[LAK on r2SCAN geometries] amorphous InGaZnO4 cooled from the melt at 3 K/ps, Ga atom (neighbours O at 1.82, 1.83, 1.84 and 1.86 Å; nearest metal Ga at 3.04 Å; 2.51 Å from the defect) at interstitial H (charge 0; as H on metal; nearest metals Zn at 1.7 Å, In at 2.4 Å, Ga at 2.5 Å, Ga at 2.6 Å and In at 3.0 Å) (remark: a learned potential made the glass; the isotropic part lacks core polarization; this form is never the stable one in HSE06): isotropic ⁶⁹Ga hyperfine coupling = -24.9 MHz, principal ⁶⁹Ga hyperfine value (smallest in size) = -24.5 MHz, principal ⁶⁹Ga hyperfine value (middle in size) = -25.1 MHz, principal ⁶⁹Ga hyperfine value (largest in size) = -25.1 MHz
[LAK on r2SCAN geometries] am-Ga2O3, Ga atom (neighbours O at 1.84, 1.90, 1.93 and 2.03 Å; nearest metal Ga at 3.11 Å; 1.94 Å from the defect) at an O vacancy holding one H (charge 0; as H on metal; the missing O was bonded to 3 Ga; nearest metals Ga at 1.8 Å, Ga at 1.8 Å, Ga at 1.9 Å, Ga at 3.1 Å and Ga at 3.7 Å) (remark: not checked against measurements; a learned potential made the glass; the isotropic part lacks core polarization; this form is never the stable one in HSE06): isotropic ⁶⁹Ga hyperfine coupling = 53.5 MHz, principal ⁶⁹Ga hyperfine value (smallest in size) = 50.4 MHz, principal ⁶⁹Ga hyperfine value (middle in size) = 50.9 MHz, principal ⁶⁹Ga hyperfine value (largest in size) = 59.3 MHz